First-principles data

[HSE06] Pb3Sn2STe4 in R3m, (11-20) facet, 6.7 Å thick film: calculated smallest direct gap = 0.838 eV
[HSE06] Zr15TaAu4C8As4 in P3m1: density of states within about 0.4 eV of the Fermi level = 0.412 states/eV per atom
[EV93] TaW2S6 in Cm, atomically thin sheet, 1 monolayer: density of states within about 0.2 eV of the Fermi level = 0.317 states/eV per atom
[r2SCAN+SOC] ordered Pd3PtZn1.5Cd0.5 in I4mm: volume = 15 Å³ per atom
[PET-OMat-S (machine-learned potential)] Zr2MoGe2 in P4/mbm: shear modulus (Hill average) = 92.69 GPa, Young's modulus (Hill average) = 229.7 GPa, elastic constant C11 = 266.3 GPa, elastic constant C12 = 110.3 GPa, elastic constant C13 = 88.48 GPa, elastic constant C33 = 223.5 GPa
[r2SCAN+rVV10+SOC] Ta4Nb2TiC7 in Cm, neutral niobium vacancy (site 1 of 2), periodic cell with 42 atoms: density of states within about 0.4 eV of the Fermi level = 0.274 states/eV per atom
[r2SCAN] PrNi4Cd in F-43m, mercury atom occupying a cadmium lattice site, 1 out of 4: largest spin moment on one atom = 1.875 μB
[LDA] TaCoAl2 in P4/mmm: calculated band gap = 0.0 eV
[r2SCAN+SOC] La3Zn2Al in P4/mmm: calculated band gap = 0.0 eV
[PBEsol] A15 Nb3Ge in Pm-3n, rhodium atom occupying a germanium lattice site, 25% Rh substitution: density of states within about 0.4 eV of the Fermi level = 0.963 states/eV per atom
[r2SCAN+D3(BJ)] ordered In0.5Ga0.5AlO3 in C2/c, (001) facet, 5.2 Å thick film: electron affinity = 4.9 eV
[r2SCAN] RuSn2 in I4/mcm, germanium atom occupying a tin lattice site, 25% Ge substitution: lattice constant a = 6.252 Å, lattice constant c = 5.711 Å, mean distance from the doped site to its 15 nearest neighbours = 3.171 Å, change in volume per atom = -4.969 %
[r2SCAN+rVV10] W4C3 in R-3m, (11-20) surface, 6.0 Å film: work function = 4.6 eV
[r2SCAN+D4] Ba2CuSi2O7 in P-421m: net moment = 0.1 μB per atom
[r2SCAN+D3(BJ)] Ti4AlSiN2 in P-6m2, (11-20) surface, 7.4 Å film: work function = 3.4 eV
[HSE06] GdCu2Ge2 in I4/mmm: calculated band gap = 0.0 eV